{"formula": "Ca4MgTe3S2", "sg": "Imm2", "xc": "mBEEF", "volume [Å³/atom]": 28.3}